Calculated properties

Within GGA-PBEsol, AlIn₃Sb₃As (R3m, #160) is found to have a polycrystalline longitudinal elastic wave velocity vl of 3.780 km/s, a transverse acoustic velocity vT in polycrystalline form of 2.039 km/s and a Debye temperature ΘD from the average sound velocity of 214.5 K. titanium mononitride (I4/mmm, #139) (+0.75% biaxial strain in the (001) plane) was studied in GGA-PBEsol, where its lattice parameter a equals 2.997 Å and its unit-cell edge length c equals 4.191 Å. ordered AlP₀.₇₅As₀.₂₅(010) surface (Cm, #8) (7.9 Å thick) was studied in HSE06@PBE, where its theoretical band gap Eg equals 2.09 eV. A free-standing 2D crystal of AlGaTeSe was studied in LDA (remark: doubtful), where its electron affinity equals 3.47 eV. The (100) surface of HfO2 (P42/nmc) (3.6 Å film) was studied in PBE+rVV10L, where its electron affinity equals 2.35 eV. As measured, HfO2 (phase not stated) has an electron affinity of 2.5 eV. Within r²SCAN, vanadium monocarbide(112̄0) surface (P6̄m2, #187) (7.0 Å thick) (remark: doubtful) is found to have a theoretical band gap Eg of 0.00 eV. In the lab, bulk VC (NaCl type, Fm-3m) shows a band gap of 0 eV (a metal, no gap). A neutral carbon vacancy defect (next to 3 Hf and 2 Ta) in TaHfC₂ (P6̄m2, #187) (supercell of 32 atoms) was studied in GGA-PBE, where its DOS within ~0.4 eV of EF equals 0.327 states/eV per atom. A neutral Hf interstitial in HfSn3O8 (C222) (36-atom cell) was studied in LDA, where its theoretical maximum bandgap in the neighbourhood of the Fermi energy equals 1.173 eV and its theoretical occupied-unoccupied gap equals 0.618 eV. A sheet of CdSn5O6 (Pmm2) (2 layers) was studied in PBE+D3(BJ), where its average nearest-neighbor distance equals 2.191 Å, its vertical distance between the top and bottom atoms equals 7.104 Å and its average interlayer spacing equals 4.762 Å. MgHgSeTe(112̄0) surface (R3m, #160) (4.4 Å thick) was studied in GGA-PBEsol, where its average nearest-neighbor distance equals 2.616 Å, its vertical distance between the film's topmost and bottommost nuclei equals 3.056 Å and its min. internuclear distance equals 2.505 Å. Ag₂GeS₃(010) surface (Cmc2₁, #36) (10.6 Å thick) was studied in GGA-PBEsol, where its E_vac − E_VBM equals 5.58 eV. The (110) surface of C (Fd-3m) (5.0 Å film, hydrogen-capped) was studied in HSE06@PBE, where its theoretical band gap Eg equals 3.19 eV. In experiments on bulk C (diamond II, Fd-3m), the band gap is 5.47 eV.